Calculated properties

When Sr2CdAgIn2 (Cm) is calculated with r2SCAN+SOC, the density of states within about 0.4 eV of the Fermi energy is 0.397 states/eV per atom and the ΔH_mix relative to SrAgIn (Imm2) and SrCdIn (Imm2) is -5.665 meV atom⁻¹.
We ran BEEF-vdW on TaNb3V6Al2 (R3m) and found that its density of states within about 0.4 eV of the Fermi energy is 1.136 states/eV per atom and its ΔH_mix relative to Nb2V3Al (R-3m) and Ta2V3Al (R-3m) is 0.183 meV atom⁻¹.
We ran vdW-DF-cx on LaSi5 (Immm) and found that its density of states within about 0.4 eV of the Fermi energy is 0.454 states/eV per atom.
When Pd4AlGa3 (Im-3m) is calculated with r2SCAN+rVV10, the density of states within about 0.4 eV of the Fermi energy is 0.324 states/eV per atom.
We ran TM on Zr8Si3Ge (P422) and found that its density of states within about 0.4 eV of the Fermi energy is 0.565 states/eV per atom and its ΔH_mix relative to Zr2Si (I4/mcm) and Zr2Ge (I4/mcm) is 1.101 meV atom⁻¹.
We ran r2SCAN on HfZr5Ga3N3 (Cm) and found that its density of states within about 0.4 eV of the Fermi energy is 0.363 states/eV per atom.
When Fe3CoNi (Cmcm) is calculated with PBEsol, the density of states within about 0.4 eV of the Fermi energy is 1.139 states/eV per atom, the spin polarization P close to the Fermi level is -34.74 %, the Hill-averaged shear modulus GH is 65.64 GPa, the Hill-averaged Young's modulus is 177.5 GPa, the highest Γ-point phonon frequency of the simulation cell is 320.4 cm⁻¹ and the largest local magnetic moment (spin contribution) is 2.561 μ_B.
When La2Zr2BiPb (Imma) is calculated with r2SCAN, the density of states within about 0.4 eV of the Fermi energy is 0.998 states/eV per atom, the highest Γ-point phonon frequency of the simulation cell is 191.1 cm⁻¹ and the ΔH_mix relative to LaZrBi (P4/nmm) and LaZrPb (P4/nmm) is -4.393 meV atom⁻¹.
We ran HSE06 on ZrVB4 (P6/mmm) (2 + 2 superlattice) and found that its density of states within about 0.4 eV of the Fermi energy is 0.206 states/eV per atom.
When Nb4Rh4Sn3Sb (P-43m) (on the lattice of Nb4Rh4Bi3Sb) is calculated with PBEsol (remark: doubtful: two programs disagree under PBEsol), the density of states within about 0.4 eV of the Fermi energy is 0.929 states/eV per atom.
We ran PBEsol on RuPt2Al3 (P4/mmm) and found that its density of states within about 0.4 eV of the Fermi energy is 0.249 states/eV per atom and its highest Γ-point phonon frequency of the simulation cell is 410.5 cm⁻¹.
We ran HSEsol+SOC on Ta5Mo (P2/m) and found that its density of states within about 0.4 eV of the Fermi energy is 0.901 states/eV per atom.
We ran PBEsol on CoNi3Te8 (R-3) and found that its density of states within about 0.4 eV of the Fermi energy is 0.576 states/eV per atom, its Hill-averaged shear modulus GH is 49.88 GPa, its Hill-averaged Young's modulus is 127.7 GPa, its highest Γ-point phonon frequency of the simulation cell is 216.2 cm⁻¹, its ΔH_mix relative to NiTe2 (Pa-3) and CoTe2 (Pa-3) is -0.880 meV atom⁻¹ and its ν_VRH is 0.281.
When YTiN2 (C2/m) is calculated with AM05, the density of states within about 0.4 eV of the Fermi energy is 0.337 states/eV per atom.
We ran r2SCAN on SrCo2Ge2 (Fmmm) and found that its density of states within about 0.4 eV of the Fermi energy is 0.484 states/eV per atom and its highest Γ-point phonon frequency of the simulation cell is 298.8 cm⁻¹.
We ran HSE06 on GaAl5N3As3 (P3m1) and found that its density of states within about 0.4 eV of the Fermi energy is 0.042 states/eV per atom.
When Mg2PtGaO6 (R3) is calculated with r2SCAN, the density of states within about 0.4 eV of the Fermi energy is 0.442 states/eV per atom.
We ran r2SCAN on BaTiMnAs2O (Pmmm) and found that its density of states within about 0.4 eV of the Fermi energy is 0.446 states/eV per atom, its spin polarization P close to the Fermi level is -5.16 % and its largest local magnetic moment (spin contribution) is 3.600 μ_B.
We ran vdW-DF3-opt2 on InP (indium(III) phosphide) (P6_3/mmc) and found that its density of states within about 0.4 eV of the Fermi energy is 0.392 states/eV per atom.
When K2SrNi2S4 (C2/m) is calculated with BEEF-vdW, the density of states within about 0.4 eV of the Fermi energy is 0.654 states/eV per atom, the spin polarization P close to the Fermi level is -21.38 % and the largest local magnetic moment (spin contribution) is 0.824 μ_B.
We ran HSE06 on BaSrCuO2Se (I4/mmm) and found that its density of states within about 0.4 eV of the Fermi energy is 0.218 states/eV per atom.
When Pt6Cd3Ag (Pm) is calculated with PBEsol, the density of states within about 0.4 eV of the Fermi energy is 0.548 states/eV per atom, the Hill-averaged shear modulus GH is 57.08 GPa, the Hill-averaged Young's modulus is 156.2 GPa, the highest Γ-point phonon frequency of the simulation cell is 210.3 cm⁻¹, the ΔH_mix relative to Pt3Ag2 (R-3m) and Pt3Cd2 (R-3m) is -18.77 meV atom⁻¹ and the ν_VRH is 0.368.
We ran HSE12 on Au5Sn (P-1) and found that its density of states within about 0.4 eV of the Fermi energy is 0.257 states/eV per atom.
We ran PBEsol on ScIn (P4/mmm) and found that its density of states within about 0.4 eV of the Fermi energy is 0.858 states/eV per atom.